| crystal | space group | system | method | remark | result |
|---|---|---|---|---|---|
| Si | Fd-3m | Au on Si's site at the 90° Shockley partial, Burgers vector 1/6⟨112⟩, line along ⟨110⟩, glide plane (111), core structure: glide set, with the single-period reconstruction, one defect per 15.4 Å of line | HSE06 on r2SCAN geometries | the same calculation in r2SCAN missed its lab check; may be wrong, to judge by measurements | binding energy to the dislocation in charge state 0 (positive = attractive) 1.60 eV |
| cubic Y2O3 | Ia-3 | Hf on Y's site next to interstitial O, charge +1, C1 symmetry, local vibrational mode: the only one, mainly a stretch of O-O | HSE06 at r2SCAN's lattice | its lab check passed, but had no case like this | harm. freq. 1000 cm⁻¹ |
| an extra Sn atom in amorphous Ta2O5 | - | charge +3, Fermi level at mid-gap, mean over cells' lowest sites | DFT-r2SCAN | not checked against measurements; a learned potential made the glass; the glass settled further in some cells | solution energy with respect to elemental bulk Sn -0.40 eV; solution energy relative to a free tin atom -3.53 eV |
| Ga-Zn-O in the amorphous phase (Ga:Zn at. ratio 1:5) | - | Ga atom (bonded to 4 O; 3.83 Å from the defect) at an O vacancy with one H 2.8 Å away (charge -1; as H on metal; the missing O was bonded to 1 Ga and 2 Zn; the metals nearest to the vacant site are Zn at 1.5 Å, Ga at 1.6 Å, Zn at 1.9 Å, Zn at 3.2 Å and Zn at 3.5 Å) | LAK on r2SCAN geometries | such values missed their lab check; a learned potential made the glass; metals trap two of the electrons, and in HSE06 such forms are almost never as stable as charge +1 | C_Q(⁷¹Ga) 16.0 MHz |
| bare tetragonal SrTiO3(001), TiO2-ended | - | ordered monolayer of the sulfonic acid C4H10O3S (R-SO3H → RSO3* + H*, R = butyl, H* on a surface anion), 4.95 molecules per nm², 3 per cell | rev-vdW-DF2 | this kind of calculation missed its lab check | adlayer thickness from the outermost atom of the uncoated surface to that of the adsorbates, disregarding hydrogen 7.9 Å |
| clean tantalum (110) surface | - | ordered monolayer of the carboxylic acid C12H25NO2 (R-COOH → RCOO* + ½ H2, R = 11-aminoundecyl), 3.72 molecules per nm², 2 per cell | r2SCAN+rVV10 on rev-vdW-DF2 geometries | not checked against measurements; a carboxylate has bent over, and binds through its carbon too | energy of reaction per attached molecule starting from the unfunctionalised substrate and the gas (negative if downhill) -4.85 eV |
| reactant complex of the gas-phase ligand exchange Cu(iPr-amd) + Al(N(CH3)2)3 → Cu(N(CH3)2) + Al(N(CH3)2)2(iPr-amd) | - | singlet; iPr-amd: N,N'-diisopropylacetamidinate | ωB97X-D3(BJ) | - | S_rel (298 K, 1 bar, separated reactants as zero) -190.3 J/(mol K); Cu–Al bond length (additional bond between the reactants) 2.44 Å; Mayer bond order of the additional Cu–Al bond between the two reactants 0.29; net charge of the first reactant fragment from Hirshfeld population analysis 0.01 e |
| monoclinic ZrO2 | P21/c | N on O's site next to Ti on Zr's site, charge 0, spin 1/2, on the O site with 3 Zr at a mean 2.09 Å, about C1 symmetry, nucleus: O with 3 Zr at 2.03 to 2.18 Å, 2.82 Å from the atom with the most spin | PBEsol on HSE06 geometries | this charge is never the stable one | ¹⁷O isotropic hyperfine coupling constant -7.40 MHz; electron–nuclear dipolar coupling constant T for ¹⁷O (A∥ = A_iso + 2T) -6.23 MHz; net spin within the atom's Voronoi cell 0.039 electrons |
| bare Pd(111) surface | - | surface Pd atom (bonded to 9 Pd, and to C of the adsorbate; 0.1 Å above the adsorbate-free surface's top heavy atom; one of 2 alike) beside intact adsorbed aniline, coverage 0.95 per nm² | RPBE ΔSCF on r2SCAN+rVV10 geometries | its lab check passed, but had no case like this | Pd 3d5/2 BE (vs. EF, one-point calibration to experiment) 335.43 eV; XPS chemical shift of Pd 3d5/2 from the substrate component 0.34 eV |
| In3AlAs4 | P-43m | Nb-for-Al substitution, an ordered alloy | DD-RSH-CAM | spin-orbit coupling matters here, and is left out; less sure for a partly filled d or f shell; a charge may not be stable | (+2/+1) CTL above the VBM 0.20 eV; (+2/+1) CTL below the CBM 0.96 eV |
| amorphous 1:1:2 indium-gallium-zinc oxide | - | O atom (bonded to 2 In and 2 Zn; 3.20 Å from the defect) at an O vacancy holding one H (charge -1; as H on metal; the missing O was bonded to 2 In and 2 Zn; nearest metals Zn at 1.7 Å, Zn at 2.0 Å, In at 2.1 Å, In at 2.1 Å and In at 3.1 Å) | HSE06 on r2SCAN geometries | such values missed their lab check; a learned potential made the glass; it may ionize in a larger cell; metals trap two of the electrons, and in HSE06 such forms are almost never as stable as charge +1; the sign means little, as η is near 1 | ¹⁷O NMR quadrupolar coupling parameter C_Q 1.98 MHz |
| In-Zn-O in the amorphous phase (In:Zn at. ratio 1:3) | - | O atom (bonded to 4 Zn; 3.86 Å from the defect) at an O vacancy holding two H (charge +2; as one H on metal and a hydroxyl; the missing O was bonded to 3 In and 1 Zn; nearest metals Zn at 1.7 Å, In at 2.0 Å, In at 2.6 Å, In at 3.0 Å and In at 3.6 Å) | HSE06 on r2SCAN geometries | such values missed their lab check; a learned potential made the glass | ¹⁷O NMR quadrupolar coupling parameter C_Q -2.61 MHz |
| gaseous SiPhCl2 | - | name: dichloro(phenyl)silicon | G0W0@ωB97X-D3(BJ)//ωB97X-D3(BJ) | not checked against measurements | BE of occupied level 13 (levels counted from the highest, degeneracies grouped) 14.3 eV; BE of occupied level 14 (levels counted from the highest, degeneracies grouped) 14.9 eV; BE of occupied level 15 (levels counted from the highest, degeneracies grouped) 15.5 eV; BE of occupied level 16 (levels counted from the highest, degeneracies grouped) 15.7 eV; BE of occupied level 17 (levels counted from the highest, degeneracies grouped) 16.6 eV; BE of occupied level 18 (levels counted from the highest, degeneracies grouped) 16.9 eV |
| nickel | Fm-3m | freestanding 0.49-nm-thick (110)-oriented thin film, 4 atomic layers, 300 K, current along [001] | RPBE on rescaled PBEsol geometries | not checked against measurements | ballistic-limit G/W (chemical potential shift Δμ = -0.2 eV) 8.73 G₀/nm; ballistic-limit G/W (chemical potential shift Δμ = -0.1 eV) 8.13 G₀/nm; ballistic-limit G/W (chemical potential shift Δμ = +0.1 eV) 9.19 G₀/nm; ballistic-limit G/W (chemical potential shift Δμ = +0.2 eV) 8.99 G₀/nm |
| reaction Ir(C2H4)2(Cp)* → Ir(C2H4)2* + (Cp)* on Ir(211) precovered with 7.7 O per nm² | - | 1.82 nm² cell | r2SCAN+rVV10//rev-vdW-DF2 | the same calculation in rev-vdW-DF2 missed its lab check on clean surfaces' barriers; the barrier may be too high, as the path starts above the reactants' lowest state; a lower path may have been missed; any barrier to entering the layer is left out; DFT didn't follow the whole path | apparent activation energy relative to the gas-phase reactant -1.06 eV |
| bare Rh(111) surface | - | C atom (in C2H6N; bonded to 3 H and N; one of 2 alike) of the adsorbed product of the step SiMe3* → SiMe2* + Me* (earlier: SiMe3(NMe2) dissociates at its bond to NMe2), coverage 1.01 per nm² | PBEsol ΔSCF on r2SCAN+rVV10 geometries | its lab check passed, but had no case like this; the product may have lower forms | C 1s BE (vs. EF, one-point calibration to experiment) 285.00 eV |